amorphous In-Ga-Zn oxide (In:Ga:Zn = 1:3:2), O atom (bonded to 2 In, 1 Ga and 1 Zn; to 1 In, 1 Ga and 1 Zn without the defect; 2.66 Å from the defect) at an O vacancy with one H 2.5 Å away (charge -1; as H on metal; the missing O was bonded to 2 In, 1 Ga and 1 Zn; the metals nearest to the vacant site are In at 1.8 Å, In at 1.9 Å, Ga at 2.3 Å, Zn at 2.5 Å and Zn at 3.7 Å); LAK on r2SCAN geometries (remark: such values missed their lab check; a learned potential made the glass; metals trap two of the electrons, and in HSE06 such forms are almost never as stable as charge +1); nuclear quadrupole coupling constant C_Q of ¹⁷O -2.76 MHz
Ga-Zn-O in the amorphous phase (Ga:Zn at. ratio 1:5), O atom (bonded to 1 Ga and 3 Zn at 1.89 to 2.46 Å), defect-free quenched configuration #4; LAK on r2SCAN geometries (remark: such values missed their lab check; a learned potential made the glass); nuclear quadrupole coupling constant C_Q of ¹⁷O 3.67 MHz
glassy InGaZnO4, O atom (bonded to 1 In and 2 Ga; 3.67 Å from the defect) at interstitial H (charge +1; as a hydroxyl; nearest metals Ga at 2.5 Å, Ga at 2.5 Å, In at 2.8 Å, In at 2.8 Å and Ga at 3.2 Å); DFT (r2SCAN) (remark: such values missed their lab check; a learned potential made the glass; includes a lasting rearrangement of the glass); nuclear quadrupole coupling constant C_Q of ¹⁷O 5.65 MHz; quadrupolar asymmetry 0.59
In-Zn-O in the amorphous phase (In:Zn at. ratio 1:3), O atom (bonded to 1 In and 3 Zn; 2.18 Å from the defect) at an O vacancy holding two H (charge 0; as two H on metals; the missing O was bonded to 1 In and 3 Zn; nearest metals In at 2.0 Å, Zn at 2.1 Å, Zn at 2.1 Å, Zn at 2.3 Å and In at 3.3 Å); DFT (r2SCAN) (remark: such values missed their lab check; a learned potential made the glass); nuclear quadrupole coupling constant C_Q of ¹⁷O -1.56 MHz; quadrupolar asymmetry 0.60
In-Zn-O in the amorphous phase (In:Zn at. ratio 2:1), O atom (bonded to 4 In at 2.09 to 2.35 Å) (the higher in coupling of 2 such), defect-free quenched configuration #7; r2SCAN with semicore states (remark: such values missed their lab check; a learned potential made the glass); nuclear quadrupole coupling constant C_Q of ¹⁷O 2.28 MHz
amorphous 2:1:3 indium-gallium-zinc oxide, O atom (bonded to 2 In, 1 Ga and 1 Zn at 1.84 to 2.36 Å), defect-free quenched configuration #5; LAK on r2SCAN geometries (remark: such values missed their lab check; a learned potential made the glass); nuclear quadrupole coupling constant C_Q of ¹⁷O 2.29 MHz
In-Zn-O in the amorphous phase (In:Zn at. ratio 5:1), O atom (bonded to 3 In at 2.04 to 2.28 Å), defect-free quenched configuration #6; LAK on r2SCAN geometries (remark: such values missed their lab check; a learned potential made the glass); nuclear quadrupole coupling constant C_Q of ¹⁷O 4.56 MHz
amorphous In-Ga oxide (In:Ga = 1:5), O atom (bonded to 2 In and 1 Ga; 3.14 Å from the defect) at interstitial H (charge -1; as a hydroxyl; nearest metals Ga at 2.6 Å, Ga at 2.6 Å, Ga at 2.8 Å, Ga at 2.8 Å and In at 3.0 Å); LAK on r2SCAN geometries (remark: such values missed their lab check; a learned potential made the glass; the structure isn't a minimum in HSE06; metals trap two of the electrons, and in HSE06 such forms are almost never as stable as charge +1; includes a lasting rearrangement of the glass); nuclear quadrupole coupling constant C_Q of ¹⁷O 5.18 MHz
In-Zn-O in the amorphous phase (In:Zn at. ratio 1:2), O atom (of a hydroxyl; neighbours Zn at 2.07 Å (which has 4 O), In at 2.17 Å (5 O), Zn at 2.21 Å (4 O); H at 0.974 Å; 0.97 Å from the defect) at an O vacancy holding two H (charge +2; as one H on metal and a hydroxyl; the missing O was bonded to 2 In and 2 Zn; nearest metals In at 2.1 Å, Zn at 2.1 Å, Zn at 2.4 Å, In at 2.8 Å and Zn at 3.0 Å); DFT (r2SCAN) (remark: such values missed their lab check; a learned potential made the glass); nuclear quadrupole coupling constant C_Q of ¹⁷O -6.17 MHz; quadrupolar asymmetry 0.18
amorphous Ga-Zn oxide (Ga:Zn = 1:2), O atom (bonded to 2 Ga and 1 Zn; 2.78 Å from the defect) at interstitial H (charge -1; as H on metal; nearest metals Ga at 1.6 Å, Zn at 1.7 Å, Zn at 2.8 Å, Ga at 3.1 Å and Zn at 3.4 Å); DFT (r2SCAN) (remark: such values missed their lab check; a learned potential made the glass; usually not the lowest form at this charge; includes a lasting rearrangement of the glass); nuclear quadrupole coupling constant C_Q of ¹⁷O 5.08 MHz; quadrupolar asymmetry 0.33
Ga-Zn-O in the amorphous phase (Ga:Zn at. ratio 1:1), O atom (bonded to 4 Zn; 3.91 Å from the defect) at interstitial H (charge -1; as H on metal; nearest metals Ga at 1.5 Å, Zn at 2.8 Å, Zn at 2.9 Å, Ga at 3.1 Å and Ga at 3.2 Å); HSE06 on r2SCAN geometries (remark: such values missed their lab check; a learned potential made the glass; usually not the lowest form at this charge); nuclear quadrupole coupling constant C_Q of ¹⁷O 2.29 MHz
glassy Ga2O3, O atom (bonded to 3 Ga; 2.67 Å from the defect) at an O vacancy holding one H (charge +1; as H on metal; the missing O was bonded to 3 Ga; nearest metals Ga at 1.8 Å, Ga at 2.2 Å, Ga at 2.3 Å, Ga at 3.1 Å and Ga at 3.6 Å); LAK on r2SCAN geometries (remark: such values missed their lab check; a learned potential made the glass); nuclear quadrupole coupling constant C_Q of ¹⁷O 5.39 MHz